Crystal & System & Functional & Remark & Result \\
\hline
bare TiN(100) & Mo(CO)6 adsorbed on a full inhibitor layer of benzenethiol (bound by PhSH → C6H5S* + ½ H2; 2.8 per nm²), less one molecule per cell,, 1.78 nm² cell, gas at 10 Pa & transition-state theory on optB88-vdW//r2SCAN+rVV10 & not checked against measurements; its electronic state is in doubt; with estimated vibrations & log10 of the equilibrium fractional coverage by the intact molecule, ignoring reactions (250 °C) -4.3 \\
amorphous HfO₂ with 6.7 OH per 100 Å² of surface & reaction Hf(NMe2)4 → HfC8H24N4(H)* (in which the surface's O-H bond parts, with what it took from the surface in brackets; Hf(NMe2)4 = tetrakis(dimethylamido)hafnium) at a full inhibitor layer of (dimethylamino)dimethyl(3,3,3-trifluoropropyl)silane (bound by SiMe2(C2H4CF3)(NMe2) + H* → SiC5H10F3* + C2H7N; 1.7 per nm²), less one molecule per cell,, 1.19 nm² surface unit cell & optB88-vdW//r2SCAN+rVV10 & not checked against measurements; a product has no bond to the surface, and might desorb; one patch of a glass that a learned potential made & reaction energy (from the separated reactants to the adsorbed products) -1.53 eV \\
bare W(110) slab & reaction Mo(C6H6)2 → C12H11Mo* + H* (by C-H scission) at a full inhibitor layer of aniline (bound by aniline → C6H6N* + ½ H2; 2.7 per nm²), 1.48 nm² surface unit cell & r2SCAN+rVV10 & not checked against measurements; a structure isn't fully relaxed; the inhibitors move aside, over an unknown barrier & transition-state energy (relative to the separated reactants) 0.44 eV; shift of the transition-state energy by the inhibitor (inhibited less uninhibited surface, each at its best site) 4.29 eV; reaction energy (from the separated reactants to the adsorbed products) -0.70 eV \\